Computed values

## Cu6SbSn (P-6m2)
LAK results
density of states within about 0.2 eV of the Fermi energy: 0.221 states/eV per atom

## intermetallic Ru8Ni (I4/mmm)
HSE06 results
density of states within about 0.2 eV of the Fermi energy: 0.803 states/eV per atom

## intermetallic CrRu2 (C2/m), (001) in-plane biaxial strain of +1.2%
PBEsol results
density of states within about 0.2 eV of the Fermi energy: 1.049 states/eV per atom
ΔE vs. the undeformed cell: 5.862 meV per atom
average in-plane stress (σ_xx + σ_yy)/2 (tensile > 0): 6.682 GPa

## intermetallic PdCu2Zn2 (R-3m)
HSE06 results
density of states within about 0.2 eV of the Fermi energy: 0.194 states/eV per atom

## Ag3Sn (P63/mmc)
LDA results
density of states within about 0.2 eV of the Fermi energy: 0.277 states/eV per atom

## hafnium tantalum niobium carbide (HfTa2NbC3) (R3m)
PBEsol results
density of states within about 0.2 eV of the Fermi energy: 0.484 states/eV per atom

## Co2Al3 (P-3m1), on the lattice of Co2Ga3
HSE06 results
density of states within about 0.2 eV of the Fermi energy: 0.507 states/eV per atom

## intermetallic Pt2Ni3Al5 (P2/m), +1.2% uniaxial deformation along [001]
PBEsol results
density of states within about 0.2 eV of the Fermi energy: 0.355 states/eV per atom
ΔE vs. the undeformed cell: 0.752 meV per atom
stress along the uniaxial loading direction (positive for tension): 1.376 GPa

## yttrium manganese iron germanide (YMnFeGe2) (I-4m2), (001) in-plane biaxial strain of -0.75%
HSE06 results
density of states within about 0.2 eV of the Fermi energy: 0.393 states/eV per atom
spin polarization P close to the Fermi level: -20.25 %
largest atomic spin magnetic moment: 3.545 μ_B

## intermetallic Ru7Rh2Ni (P3m1), (0001) in-plane biaxial strain of -4.5%
WC results
density of states within about 0.2 eV of the Fermi energy: 0.984 states/eV per atom

## lutetium scandium silicide (LuScSi) (I4/mmm), -3% (001) biaxial strain, out-of-plane dimension fixed
PBEsol results
density of states within about 0.2 eV of the Fermi energy: 1.248 states/eV per atom
ΔE vs. the undeformed cell: 22.54 meV per atom
average in-plane stress (σ_xx + σ_yy)/2 (tensile > 0): -5.737 GPa

## intermetallic Ta5Co4Mo (P4/mmm)
PBEsol results
density of states within about 0.2 eV of the Fermi energy: 1.074 states/eV per atom

## intermetallic W5MoNi2 (P-4m2)
PBEsol results
density of states within about 0.2 eV of the Fermi energy: 1.034 states/eV per atom

## TaZrS2Te2 (P3m1), -2.4% uniaxial deformation along [1-100]
r2SCAN+D3(BJ) results
density of states within about 0.2 eV of the Fermi energy: 0.544 states/eV per atom
ΔE vs. the undeformed cell: 3.661 meV per atom
stress along the uniaxial loading direction (positive for tension): -2.119 GPa

## intermetallic HfZr7 (Immm), (100) in-plane biaxial strain of +2.4%
WC results
density of states within about 0.2 eV of the Fermi energy: 1.182 states/eV per atom

## tantalum niobium vanadium nitride (Ta2Nb2VN5) (P-6m2), (0001) in-plane biaxial strain of +1.5%
r2SCAN results
density of states within about 0.2 eV of the Fermi energy: 0.071 states/eV per atom
ΔE vs. the undeformed cell: 11.09 meV per atom
average in-plane stress (σ_xx + σ_yy)/2 (tensile > 0): 11.16 GPa

## YPdAl5 (P4/mmm)
vdW-DF3-opt1 results
density of states within about 0.2 eV of the Fermi energy: 0.317 states/eV per atom

## intermetallic FeRu2Ga (Fm-3m), at a pressure of 6 GPa
BLYP results
density of states within about 0.2 eV of the Fermi energy: 0.780 states/eV per atom
⟨v_F⟩: 3.092 10⁵ m/s
spin polarization P close to the Fermi level: 66.90 %
largest atomic spin magnetic moment: 2.722 μ_B

## intermetallic VNi5 (Cmmm), +1.5% uniaxial deformation along [001]
AM05 results
density of states within about 0.2 eV of the Fermi energy: 1.090 states/eV per atom

## zirconium selenide (Zr3Se) (Cmcm)
vdW-DF-cx results
density of states within about 0.2 eV of the Fermi energy: 0.638 states/eV per atom

## hcp Pt (P6_3/mmc)
HSE06 results
remark: doubtful
density of states within about 0.2 eV of the Fermi energy: 1.058 states/eV per atom

## TaFe6Al (P4/mmm)
WC results
density of states within about 0.2 eV of the Fermi energy: 0.851 states/eV per atom
spin polarization P close to the Fermi level: -39.21 %
largest atomic spin magnetic moment: 2.029 μ_B

## intermetallic NiAuSn8 (C222)
r2SCAN+rVV10 results
density of states within about 0.2 eV of the Fermi energy: 0.370 states/eV per atom

## strontium palladium arsenide (Sr2Pd4As3) (I-4m2)
vdW-DF3-opt1 results
density of states within about 0.2 eV of the Fermi energy: 0.466 states/eV per atom

## ZrTiSn2Se2 (P4mm)
revTPSS results
density of states within about 0.2 eV of the Fermi energy: 0.388 states/eV per atom

## SnTa4C2As (P-6m2), (0001) in-plane biaxial strain of +0.8%
HSE06 results
density of states within about 0.2 eV of the Fermi energy: 0.274 states/eV per atom
ΔE vs. the undeformed cell: 1.514 meV per atom
average in-plane stress (σ_xx + σ_yy)/2 (tensile > 0): 2.279 GPa

## potassium neptunium telluride (KNp2Te6) (Immm), (001) in-plane biaxial strain of +2%
PBEsol results
density of states within about 0.2 eV of the Fermi energy: 1.761 states/eV per atom
spin polarization P close to the Fermi level: 90.64 %
ΔE vs. the undeformed cell: 6.512 meV per atom
average in-plane stress (σ_xx + σ_yy)/2 (tensile > 0): 1.608 GPa

## MoAlO2 (R-3m), at 16 GPa
mBEEF results
density of states within about 0.2 eV of the Fermi energy: 0.228 states/eV per atom
⟨v_F⟩: 7.133 10⁵ m/s

## L21 Zn2AgAu
PBEsol+SOC results
density of states within about 0.2 eV of the Fermi energy: 0.239 states/eV per atom
⟨v_F⟩: 13.86 10⁵ m/s
Voigt–Reuss–Hill shear modulus: 26.44 GPa
Young's modulus (Voigt–Reuss–Hill average): 74.34 GPa
elastic modulus C11: 138.8 GPa
elastic modulus C12: 127.8 GPa

## barium cobalt rhodium phosphide (BaCoRh4P2) (Immm)
PBEsol results
density of states within about 0.2 eV of the Fermi energy: 0.549 states/eV per atom

## intermetallic V2AuAl (I4/mmm)
vdW-DF3-opt1 results
density of states within about 0.2 eV of the Fermi energy: 0.733 states/eV per atom

## intermetallic Zr2Ru3Ni (R-3m)
BEEF-vdW results
density of states within about 0.2 eV of the Fermi energy: 1.182 states/eV per atom